Calculated properties

formula & symmetry & case & functional & remark & result & expt. \\
\hline
trigonal Mo$_{2}$Se$_{5}$Te$_{3}$W$_{2}$ & P3m1 & [11$\bar{2}$0], [1$\bar{1}$00] shear strain component = +2.4% & PET-OMat-S+D3(BJ) (machine-learned potential) & - & energy relative to the unstrained cell 2.214 meV/atom; shear stress 1.404 GPa & - \\
tetragonal cadmium aluminum indium telluride CdAlInTe$_{4}$ & I$\bar{4}$ & - & PET-OMat-S+D3(BJ) (machine-learned potential) & - & volume 33.0 Å³/atom & - \\
tetragonal BST50 (BaSrTi$_{2}$O$_{6}$) & P4/mmm & - & DFT-PBEsol & - & lattice constant a 5.576 Å; lattice constant c 3.937 Å; density 5.653 g/cm³; mean distance to the nearest neighbour 2.131 Å & - \\
tetragonal As$_{3}$ClMgZr$_{2}$ & P4/mmm & - & DFT-PBEsol & without LO-TO splitting & highest zone-center phonon 268 cm-1 & - \\
orthorhombic O$_{6}$Si$_{2}$W & C222 & - & DFT-PBEsol & - & shear modulus (Hill average) 17.88 GPa; Young's modulus (Hill average) 49.82 GPa; Poisson's ratio (Hill average) 0.393; longitudinal speed of sound in a polycrystal 4.995 km/s; transverse speed of sound in a polycrystal 2.098 km/s & - \\
rhombohedral CHf$_{2}$N$_{4}$Ti$_{3}$ & R3m & -3% biaxial strain parallel to (0001) & MACE-MPA-0 (machine-learned potential) & - & energy relative to the unstrained cell 32.87 meV/atom; mean in-plane stress, positive in tension -17.11 GPa & - \\
tungsten disulfide (WS$_{2}$) & - & 2D sheet & BLYP & - & electron affinity 3.51 eV & - \\
NiCu2Al2 & R3m & on the lattice of AgCu2Al2 & DFT (r2SCAN) & - & calculated band gap 0.00 eV & - \\
monoclinic Ru-Cu-Al compound Ru$_{3}$Cu$_{4}$Al$_{3}$ & Pm & P = 5 GPa & DFT (r2SCAN) & - & density of states within about 0.2 eV of the Fermi level 0.494 states/eV per atom & - \\
monoclinic Mn$_{2}$OS & P2$_{1}$/m & - & DFT-PBEsol & - & magnetic moment 0.00 μB/atom & - \\
trigonal GeSi & P3m1 & - & DFT (LDA) & - & calculated band gap 0.21 eV & Si0.5Ge0.5 (alloy, amorphous): optical gap 1.45 eV (film, hydrogenated a-Si,Ge:H, about 50 at.% Ge, glow discharge, Tauc plot) \\
trigonal HfS$_{3}$TeW & P3m1 & P = 0.5 GPa & r²SCAN+D3(BJ) & - & volume 21.5 Å³/atom & - \\